Relaxed structures from a DFT study of Ni(cyclo[C(CHCH3)CHCHCHCH]) adsorbed on Al-terminated Ni2Al3(10-11)

They can include metastable forms and reference structures, such as a clean host or a free molecule. Learned potentials proposed many of the starting structures, and made any amorphous part.

A slab (Al60C7H8Ni31), relaxed in rev-vdW-DF2 with the first 50 atoms held:
106
Lattice="11.7163 0 0 -5.5533 10.3166 0 0 0 27.5" pbc="T T F"
Al 5.361 1.13 6
Al 1.908 3.193 6
Al -1.546 5.256 6
Al 6.716 7.32 6
Al 3.262 9.383 6
Al 2.685 0.572 6.108
Al 8.154 1.882 6.054
Al -0.769 2.635 6.108
Al 4.7 3.946 6.054
Al 7.493 4.698 6.108
Al 1.246 6.009 6.054
Al 4.039 6.762 6.108
Al -2.208 8.072 6.054
Al 0.585 8.825 6.108
Al 6.055 10.136 6.054
Ni 9.837 0.777 7.418
Ni 6.383 2.841 7.418
Ni 2.929 4.904 7.418
Ni -0.524 6.967 7.418
Ni -3.978 9.031 7.418
Ni 7.162 0.221 7.528
Ni 3.708 2.284 7.528
Ni 0.254 4.348 7.528
Ni -3.2 6.411 7.528
Ni 5.063 8.474 7.528
Al 2.598 0.427 8.839
Al -0.856 2.49 8.839
Al 7.407 4.553 8.839
Al 3.953 6.617 8.839
Al 0.499 8.68 8.839
Al 5.391 1.179 8.892
Al 8.184 1.932 8.946
Al 1.937 3.243 8.892
Al 4.73 3.995 8.946
Al -1.517 5.306 8.892
Al 1.276 6.059 8.946
Al 6.746 7.369 8.892
Al -2.178 8.122 8.946
Al 3.292 9.433 8.892
Al 6.085 10.185 8.946
Ni 7.074 0.074 10.257
Ni 3.62 2.138 10.257
Ni 0.166 4.201 10.257
Ni -3.287 6.264 10.257
Ni 4.975 8.328 10.257
Ni 0.945 1.582 10.366
Ni 9.207 3.645 10.366
Ni 5.753 5.708 10.366
Ni 2.299 7.771 10.366
Ni -1.155 9.835 10.366
Al 4.665 3.858 11.645
Al -2.264 7.987 11.634
Al 6.001 10.061 11.641
Al 2.594 0.445 11.691
Al 8.093 1.79 11.683
Al -0.828 2.538 11.747
Al 7.421 4.565 11.71
Al 1.182 5.882 11.712
Al 3.96 6.603 11.677
Al 0.493 8.68 11.671
Al 5.411 1.209 11.815
Al 1.989 3.28 11.76
Al -1.506 5.357 11.752
Al 6.762 7.413 11.777
Al 3.315 9.473 11.761
Ni 2.21 7.607 13.106
Ni 9.877 0.853 13.241
Ni 0.844 1.417 13.195
Ni 9.107 3.444 13.233
Ni 5.662 5.525 13.193
Ni -1.297 9.669 13.15
Ni 6.438 2.938 13.28
Ni 2.953 5.026 13.311
Ni -0.432 7.008 13.275
Ni -3.918 9.126 13.276
Al 2.76 0.739 14.428
Al 1.713 3.343 14.431
Al 4.488 3.639 14.396
Al -1.345 5.139 14.424
Al 4.116 6.877 14.386
Al -2.345 7.744 14.379
Al 0.558 8.858 14.352
Al 5.883 9.87 14.413
Al 7.593 4.795 14.453
Al 6.731 7.308 14.484
Al 3.212 9.387 14.456
Al 5.404 1.096 14.568
Al 8.018 1.657 14.56
Al -0.8 2.545 14.575
Al 1.298 6.128 14.827
Ni 1.515 10.215 15.95
C 1.437 6.776 16.831
H 3.579 6.311 17.075
C 1.45 8.239 17.135
H 0.483 6.379 17.226
H -0.731 8.773 17.248
H 2.497 4.95 17.402
H 3.634 8.727 17.409
C 0.306 9.089 17.355
C 2.6 9.065 17.426
C 2.6 6.04 17.516
C 6.288 0.037 17.879
C 7.714 0.021 17.926
H 5.637 0.839 18.216
H 8.358 0.806 18.313
H 2.66 6.27 18.594

A slab (Al60C7H8Ni31), relaxed in rev-vdW-DF2 with the first 50 atoms held:
106
Lattice="11.7163 0 0 -5.5533 10.3166 0 0 0 27.5" pbc="T T F"
Al 5.361 1.13 6
Al 1.908 3.193 6
Al -1.546 5.256 6
Al 6.716 7.32 6
Al 3.262 9.383 6
Al 2.685 0.572 6.108
Al 8.154 1.882 6.054
Al -0.769 2.635 6.108
Al 4.7 3.946 6.054
Al 7.493 4.698 6.108
Al 1.246 6.009 6.054
Al 4.039 6.762 6.108
Al -2.208 8.072 6.054
Al 0.585 8.825 6.108
Al 6.055 10.136 6.054
Ni 9.837 0.777 7.418
Ni 6.383 2.841 7.418
Ni 2.929 4.904 7.418
Ni -0.524 6.967 7.418
Ni -3.978 9.031 7.418
Ni 7.162 0.221 7.528
Ni 3.708 2.284 7.528
Ni 0.254 4.348 7.528
Ni -3.2 6.411 7.528
Ni 5.063 8.474 7.528
Al 2.598 0.427 8.839
Al -0.856 2.49 8.839
Al 7.407 4.553 8.839
Al 3.953 6.617 8.839
Al 0.499 8.68 8.839
Al 5.391 1.179 8.892
Al 8.184 1.932 8.946
Al 1.937 3.243 8.892
Al 4.73 3.995 8.946
Al -1.517 5.306 8.892
Al 1.276 6.059 8.946
Al 6.746 7.369 8.892
Al -2.178 8.122 8.946
Al 3.292 9.433 8.892
Al 6.085 10.185 8.946
Ni 7.074 0.074 10.257
Ni 3.62 2.138 10.257
Ni 0.166 4.201 10.257
Ni -3.287 6.264 10.257
Ni 4.975 8.328 10.257
Ni 0.945 1.582 10.366
Ni 9.207 3.645 10.366
Ni 5.753 5.708 10.366
Ni 2.299 7.771 10.366
Ni -1.155 9.835 10.366
Al 4.67 3.869 11.636
Al -2.251 7.996 11.645
Al 5.998 10.063 11.623
Al 2.614 0.442 11.698
Al 8.081 1.781 11.689
Al -0.838 2.527 11.724
Al -1.487 5.364 11.729
Al 1.199 5.904 11.685
Al 3.968 6.63 11.707
Al 6.768 7.432 11.739
Al 0.526 8.727 11.733
Al 3.324 9.463 11.742
Al 5.405 1.23 11.768
Al 1.976 3.273 11.794
Al 7.423 4.605 11.756
Ni 9.087 3.486 13.143
Ni 9.85 0.843 13.214
Ni 0.835 1.382 13.183
Ni 2.985 5 13.248
Ni 5.643 5.514 13.233
Ni -0.467 7.05 13.21
Ni 2.181 7.584 13.204
Ni -3.909 9.132 13.249
Ni -1.256 9.659 13.22
Ni 6.474 2.906 13.285
Al 2.775 0.731 14.43
Al 5.528 1.049 14.45
Al 4.488 3.583 14.359
Al -1.517 5.208 14.384
Al 4.092 6.875 14.445
Al 6.75 7.296 14.403
Al -2.355 7.772 14.416
Al 3.128 9.449 14.419
Al 5.84 9.809 14.354
Al -0.825 2.511 14.521
Al 1.798 3.244 14.517
Al 0.556 8.771 14.547
Al 1.126 5.827 14.581
Al 8.187 1.842 14.706
Al 7.469 4.692 14.651
Ni 0 4.133 15.903
C 9.014 2.425 16.604
C -1.202 2.348 16.841
H 6.568 3.648 16.784
C 7.372 4.406 16.754
H -0.707 1.387 17.015
C 8.661 3.802 17.005
H 8.485 1.654 17.195
H 6.019 6.029 17.275
H 7.734 6.47 17.368
C -0.826 3.513 17.603
C -1.915 4.436 17.558
C 7.017 5.652 17.55
H -1.906 5.43 18.002
H 0.039 3.582 18.269
H 7.012 5.452 18.637

A slab (Al60C7H8Ni31), relaxed in rev-vdW-DF2 with the first 50 atoms held:
106
Lattice="11.7163 0 0 -5.5533 10.3166 0 0 0 27.5" pbc="T T F"
Al 5.361 1.13 6
Al 1.908 3.193 6
Al -1.546 5.256 6
Al 6.716 7.32 6
Al 3.262 9.383 6
Al 2.685 0.572 6.108
Al 8.154 1.882 6.054
Al -0.769 2.635 6.108
Al 4.7 3.946 6.054
Al 7.493 4.698 6.108
Al 1.246 6.009 6.054
Al 4.039 6.762 6.108
Al -2.208 8.072 6.054
Al 0.585 8.825 6.108
Al 6.055 10.136 6.054
Ni 9.837 0.777 7.418
Ni 6.383 2.841 7.418
Ni 2.929 4.904 7.418
Ni -0.524 6.967 7.418
Ni -3.978 9.031 7.418
Ni 7.162 0.221 7.528
Ni 3.708 2.284 7.528
Ni 0.254 4.348 7.528
Ni -3.2 6.411 7.528
Ni 5.063 8.474 7.528
Al 2.598 0.427 8.839
Al -0.856 2.49 8.839
Al 7.407 4.553 8.839
Al 3.953 6.617 8.839
Al 0.499 8.68 8.839
Al 5.391 1.179 8.892
Al 8.184 1.932 8.946
Al 1.937 3.243 8.892
Al 4.73 3.995 8.946
Al -1.517 5.306 8.892
Al 1.276 6.059 8.946
Al 6.746 7.369 8.892
Al -2.178 8.122 8.946
Al 3.292 9.433 8.892
Al 6.085 10.185 8.946
Ni 7.074 0.074 10.257
Ni 3.62 2.138 10.257
Ni 0.166 4.201 10.257
Ni -3.287 6.264 10.257
Ni 4.975 8.328 10.257
Ni 0.945 1.582 10.366
Ni 9.207 3.645 10.366
Ni 5.753 5.708 10.366
Ni 2.299 7.771 10.366
Ni -1.155 9.835 10.366
Al 4.642 3.861 11.634
Al 1.192 5.935 11.64
Al 6.018 10.049 11.646
Al 2.611 0.438 11.709
Al 5.402 1.233 11.746
Al 8.091 1.756 11.712
Al -0.846 2.48 11.681
Al 7.401 4.553 11.672
Al 3.948 6.635 11.69
Al -2.27 7.98 11.682
Al 0.526 8.728 11.747
Al 1.953 3.287 11.777
Al -1.494 5.346 11.761
Al 6.765 7.399 11.814
Al 3.343 9.469 11.762
Ni 9.117 3.479 13.107
Ni 0.853 1.399 13.192
Ni 5.611 5.542 13.15
Ni -0.487 7.043 13.239
Ni 2.199 7.607 13.193
Ni -1.256 9.633 13.232
Ni 9.859 0.9 13.313
Ni 6.474 2.881 13.275
Ni 2.989 4.999 13.276
Ni -3.926 9.129 13.278
Al 5.563 1.009 14.411
Al -0.694 2.746 14.396
Al 4.562 3.618 14.38
Al 7.464 4.729 14.355
Al 1.073 5.745 14.411
Al 4.114 6.931 14.427
Al 3.061 9.536 14.435
Al 5.841 9.828 14.398
Al 2.783 0.669 14.451
Al 1.921 3.181 14.485
Al -1.598 5.26 14.454
Al 6.756 7.286 14.567
Al -2.346 7.848 14.557
Al 0.553 8.731 14.575
Al 8.204 2.005 14.83
Ni 8.42 6.093 15.949
C 8.308 2.665 16.831
H 9.286 2.254 17.146
C 8.338 4.13 17.131
H 6.193 2.232 17.261
H 6.164 4.707 17.276
H -1.188 4.568 17.384
C -2.213 4.935 17.412
C 7.209 4.995 17.374
H 7.281 0.867 17.54
C 7.197 1.961 17.632
C -2.623 6.214 17.918
C 7.667 6.253 17.889
H 7.033 7.067 18.232
H -1.962 6.989 18.295
H 7.233 2.221 18.704

A slab (Al60C7H8Ni31), relaxed in rev-vdW-DF2 with the first 50 atoms held:
106
Lattice="11.7163 0 0 -5.5533 10.3166 0 0 0 27.5" pbc="T T F"
Al 5.361 1.13 6
Al 1.908 3.193 6
Al -1.546 5.256 6
Al 6.716 7.32 6
Al 3.262 9.383 6
Al 2.685 0.572 6.108
Al 8.154 1.882 6.054
Al -0.769 2.635 6.108
Al 4.7 3.946 6.054
Al 7.493 4.698 6.108
Al 1.246 6.009 6.054
Al 4.039 6.762 6.108
Al -2.208 8.072 6.054
Al 0.585 8.825 6.108
Al 6.055 10.136 6.054
Ni 9.837 0.777 7.418
Ni 6.383 2.841 7.418
Ni 2.929 4.904 7.418
Ni -0.524 6.967 7.418
Ni -3.978 9.031 7.418
Ni 7.162 0.221 7.528
Ni 3.708 2.284 7.528
Ni 0.254 4.348 7.528
Ni -3.2 6.411 7.528
Ni 5.063 8.474 7.528
Al 2.598 0.427 8.839
Al -0.856 2.49 8.839
Al 7.407 4.553 8.839
Al 3.953 6.617 8.839
Al 0.499 8.68 8.839
Al 5.391 1.179 8.892
Al 8.184 1.932 8.946
Al 1.937 3.243 8.892
Al 4.73 3.995 8.946
Al -1.517 5.306 8.892
Al 1.276 6.059 8.946
Al 6.746 7.369 8.892
Al -2.178 8.122 8.946
Al 3.292 9.433 8.892
Al 6.085 10.185 8.946
Ni 7.074 0.074 10.257
Ni 3.62 2.138 10.257
Ni 0.166 4.201 10.257
Ni -3.287 6.264 10.257
Ni 4.975 8.328 10.257
Ni 0.945 1.582 10.366
Ni 9.207 3.645 10.366
Ni 5.753 5.708 10.366
Ni 2.299 7.771 10.366
Ni -1.155 9.835 10.366
Al 8.103 1.811 11.641
Al 4.653 3.874 11.618
Al 1.199 5.927 11.622
Al -2.25 7.987 11.627
Al 2.611 0.435 11.705
Al -0.835 2.537 11.745
Al 7.406 4.572 11.715
Al 0.512 8.7 11.702
Al 5.998 10.041 11.668
Al 5.409 1.22 11.773
Al 1.964 3.279 11.751
Al -1.502 5.335 11.808
Al 4.005 6.685 11.778
Al 6.792 7.401 11.756
Al 3.305 9.496 11.75
Ni 0.843 1.412 13.172
Ni 9.092 3.454 13.218
Ni 2.979 4.969 13.157
Ni -0.502 7.077 13.219
Ni 2.221 7.577 13.215
Ni -1.277 9.64 13.202
Ni 9.904 0.859 13.284
Ni 6.438 2.912 13.266
Ni 5.608 5.516 13.254
Ni -3.938 9.099 13.262
Al 1.098 5.812 14.35
Al 7.978 1.539 14.404
Al 1.868 3.212 14.45
Al 4.499 3.627 14.353
Al 7.548 4.821 14.446
Al 6.5 7.379 14.43
Al -2.433 7.714 14.39
Al 0.665 8.897 14.432
Al 3.411 9.253 14.422
Al 2.714 0.642 14.456
Al 5.344 1.093 14.482
Al 5.984 9.989 14.513
Al -0.75 2.659 14.557
Al -1.502 5.208 14.565
Al 3.852 6.505 14.808
Ni 0.34 4.314 15.949
C 3.335 6.045 16.814
H 4.766 4.373 16.978
C 2.056 5.337 17.122
H 0.539 6.995 17.212
H 3.244 7.064 17.232
C 0.761 5.934 17.334
H 2.672 3.187 17.412
C 1.883 3.936 17.427
H 5.453 5.957 17.357
C 4.543 5.346 17.457
C 0.557 3.717 17.934
C -0.14 4.96 17.875
H -1.155 5.151 18.213
H 0.178 2.779 18.331
H 4.383 5.138 18.53

A slab (Al60C7H8Ni31), relaxed in rev-vdW-DF2 with the first 50 atoms held:
106
Lattice="11.7163 0 0 -5.5533 10.3166 0 0 0 27.5" pbc="T T F"
Al 5.361 1.13 6
Al 1.908 3.193 6
Al -1.546 5.256 6
Al 6.716 7.32 6
Al 3.262 9.383 6
Al 2.685 0.572 6.108
Al 8.154 1.882 6.054
Al -0.769 2.635 6.108
Al 4.7 3.946 6.054
Al 7.493 4.698 6.108
Al 1.246 6.009 6.054
Al 4.039 6.762 6.108
Al -2.208 8.072 6.054
Al 0.585 8.825 6.108
Al 6.055 10.136 6.054
Ni 9.837 0.777 7.418
Ni 6.383 2.841 7.418
Ni 2.929 4.904 7.418
Ni -0.524 6.967 7.418
Ni -3.978 9.031 7.418
Ni 7.162 0.221 7.528
Ni 3.708 2.284 7.528
Ni 0.254 4.348 7.528
Ni -3.2 6.411 7.528
Ni 5.063 8.474 7.528
Al 2.598 0.427 8.839
Al -0.856 2.49 8.839
Al 7.407 4.553 8.839
Al 3.953 6.617 8.839
Al 0.499 8.68 8.839
Al 5.391 1.179 8.892
Al 8.184 1.932 8.946
Al 1.937 3.243 8.892
Al 4.73 3.995 8.946
Al -1.517 5.306 8.892
Al 1.276 6.059 8.946
Al 6.746 7.369 8.892
Al -2.178 8.122 8.946
Al 3.292 9.433 8.892
Al 6.085 10.185 8.946
Ni 7.074 0.074 10.257
Ni 3.62 2.138 10.257
Ni 0.166 4.201 10.257
Ni -3.287 6.264 10.257
Ni 4.975 8.328 10.257
Ni 0.945 1.582 10.366
Ni 9.207 3.645 10.366
Ni 5.753 5.708 10.366
Ni 2.299 7.771 10.366
Ni -1.155 9.835 10.366
Al 8.107 1.799 11.635
Al 4.66 3.868 11.645
Al -2.252 7.994 11.642
Al 2.609 0.424 11.686
Al -0.837 2.538 11.737
Al 1.982 3.295 11.719
Al 7.412 4.565 11.698
Al 1.176 5.918 11.693
Al 3.98 6.661 11.731
Al 0.508 8.696 11.705
Al 3.303 9.482 11.747
Al 5.992 10.021 11.694
Al 5.416 1.22 11.779
Al -1.51 5.35 11.796
Al 6.789 7.407 11.765
Ni 0.848 1.412 13.115
Ni 9.908 0.831 13.244
Ni 9.081 3.452 13.192
Ni 2.974 5.007 13.233
Ni 5.657 5.536 13.208
Ni 2.196 7.58 13.224
Ni -1.263 9.651 13.211
Ni 6.439 2.941 13.275
Ni -0.463 7.07 13.255
Ni -3.94 9.139 13.291
Al 2.724 0.694 14.418
Al 7.991 1.553 14.382
Al 1.822 3.233 14.357
Al 4.504 3.672 14.411
Al 7.601 4.859 14.426
Al -2.407 7.723 14.385
Al 0.662 8.93 14.447
Al 3.39 9.306 14.422
Al 5.34 1.133 14.482
Al -1.43 5.171 14.5
Al 4.04 6.731 14.537
Al 6.594 7.42 14.451
Al -0.824 2.551 14.562
Al 1.142 5.855 14.622
Al 6.042 10.133 14.698
Ni 0.26 4.093 15.907
C -0.035 0.688 16.676
C -0.436 2.134 16.88
C 1.369 0.643 17.071
H -3.591 10.041 17.096
H 5.452 10.277 17.153
H 10.274 2.348 17.255
C 1.829 1.888 17.433
C 0.724 2.829 17.467
H 2.851 2.125 17.726
C 0.756 4.193 17.876
H 2.895 4.558 17.864
H -0.193 4.612 18.239
C 2.003 4.807 18.459
H 1.922 5.903 18.485
H 2.187 4.464 19.494
